DFT results

Q: What does r²SCAN give for the GaCrSiO$_5$ (100) surface (space group P$\bar{1}$)?
A: The ionization energy is 5.99 eV.

Q: What does r²SCAN give for the (01-12) surface of Cs2NaYBr6 (space group R-3m)?
A: The ionization energy is 6.34 eV.

Q: What does r²SCAN give for the Al$_2$CTe (101) surface (space group I$\bar{4}$2d)?
A: The ionization energy is 4.68 eV.

Q: What does r²SCAN give for the MgHg$_3$S$_4$ (001) surface (space group I$\bar{4}$2m)?
A: The ionization energy is 6.05 eV.

Task: estimate the r2SCAN+U result for the NiAl$_2$GeO$_6$ (010) surface (space group Pna2$_1$).
Answer: ionization energy 7.07 eV

Task: estimate the r²SCAN result for the RbCuZrS$_3$ (001) surface (space group P2$_1$/m).
Answer: ionization energy 1.44 eV

Task: estimate the r²SCAN result for the Gd$_3$O$_4$ (0001) surface (space group P$\bar{3}$m1).
Answer: ionization energy 4.11 eV

Task: estimate the r²SCAN result for the (111) surface of cubic Y2O3 (space group Ia-3).
Answer: ionization energy 5.65 eV

Q: What does r²SCAN give for the (102) surface plane of tetragonal chalcocite (Cu$_2$S)?
A: The ionization energy is 4.58 eV.

Q: What does r²SCAN give for the HgSiSe$_3$ (001) surface (space group Pnma)?
A: The ionization energy is 5.91 eV.

Q: What does r²SCAN give for the (10-1) surface of LiLu2BiO6 (space group P21/c)?
A: The ionization energy is 6.19 eV.

Q: What does r²SCAN give for the (110) surface of Sn2O(SO4) (space group P-421c)?
A: The ionization energy is 7.06 eV.

Q: What does r2SCAN+rVV10 give for the GeTeS (100) surface (space group P2$_1$/c)?
A: The ionization energy is 5.70 eV.

Q: What does r2SCAN+rVV10 give for the BiCdO$_2$Cl (100) surface (space group P2$_1$/m)?
A: The ionization energy is 7.43 eV.

Experimentally, Cu2O (Pn-3m) has an ionisation energy of 5.4 eV.
Task: estimate the r2SCAN+U+rVV10 result for the Cu$_2$O (010) surface (space group Cccm).
Answer: ionization energy 5.34 eV

Task: estimate the r²SCAN result for the AgInZrF$_8$ (100) surface (space group C2/c).
Answer: ionization energy 7.74 eV

Task: estimate the r²SCAN result for the BaSnS$_2$ (010) surface (space group P2$_1$/c).
Answer: ionization energy 4.04 eV

Task: estimate the r2SCAN+U result for the MnZr(BO$_3$)$_2$ (0001) surface (space group R$\bar{3}$).
Answer: ionization energy 5.03 eV

Task: estimate the r2SCAN+rVV10 result for the Mg$_2$(O$_2$)Cl$_2$ (0001) surface (space group P$\bar{3}$m1).
Answer: ionization energy 8.13 eV

Q: What does r²SCAN give for the KTh$_2$(PO$_4$)$_3$ (01$\bar{1}$2) surface (space group R$\bar{3}$c)?
A: The ionization energy is 6.57 eV.

Task: estimate the r2SCAN+U+rVV10 result for the (010) surface of TiO(NO3)2 (space group Fdd2).
Answer: ionization energy 8.85 eV

Q: What does r²SCAN give for the Na$_7$CuMo$_4$O$_{16}$ (001) surface (space group P2/m)?
A: The ionization energy is 4.28 eV.

Q: What does r2SCAN+rVV10 give for the (110) surface of Li2BeSiO4 (space group I-42m)?
A: The ionization energy is 6.19 eV.

Task: estimate the r2SCAN+U result for the (110) surface of Mn5O8 (space group P4332).
Answer: ionization energy 6.60 eV